First-principles data

trigonal W<sub>4</sub>S<sub>7</sub>Te (P3m1)
functional: PET-OMAD-S+D3(BJ) (machine-learned potential)
Voigt–Reuss–Hill shear modulus: 52.47 GPa
Hill-averaged Young's modulus: 129.1 GPa
stiffness matrix element C11: 241.8 GPa
stiffness matrix element C12: 62.63 GPa
stiffness matrix element C13: 22.29 GPa
stiffness matrix element C33: 99.77 GPa

2H-ZnSe
functional: PBEsol
Voigt–Reuss–Hill shear modulus: 28.07 GPa
Hill-averaged Young's modulus: 73.56 GPa
stiffness matrix element C11: 104.8 GPa
stiffness matrix element C12: 49.72 GPa
stiffness matrix element C13: 37.42 GPa
observed: ZnSe (F-43m): shear modulus 29 GPa (polycrystal, 298 K), Young's modulus 69 GPa

monoclinic In<sub>5</sub>GaP<sub>6</sub> (Pm)
functional: PET-OMat-S+D3(BJ) (machine-learned potential)
Voigt–Reuss–Hill shear modulus: 32.26 GPa
Hill-averaged Young's modulus: 83.32 GPa

TeMoO6 (P4mm)
functional: PBE
Voigt–Reuss–Hill shear modulus: 103.5 GPa
Hill-averaged Young's modulus: 256.2 GPa
stiffness matrix element C11: 324.3 GPa
stiffness matrix element C12: 183.5 GPa
stiffness matrix element C13: 35.31 GPa
stiffness matrix element C33: 325.4 GPa